DFT results

* wurtzite GaN co-doped with Mg (16.7% of cation sites) and Hf (16.7% of cation sites), (0001) film, in-plane biaxial strain 0%, a single quasi-random Ga32Mg8Hf8N48 configuration: DFT (r2SCAN) (remark: not checked against measurements) electromechanical coupling factor kt² 8.0 %
* wurtzite AlN co-doped with Ca (25% of cation sites) and Sn (25% of cation sites), zero external stress, random alloy modelled by one Al24Ca12Sn12N48 SQS: DFT-PBEsol (remark: the same calculation in r2SCAN+rVV10 missed its lab check; the gap is narrow, which makes responses unsure) electromechanical coupling factor kt² 9.9 %
* Al-doped wurtzite ZnO with Al on 4.17% of cation sites and charge-compensating vacancies on 2.08% of cation sites, zero external stress, random alloy modelled by one Zn45Al2O48 SQS: hybrid DFT (HSE06) (remark: not checked against measurements) electromechanical coupling factor kt² 7.8 %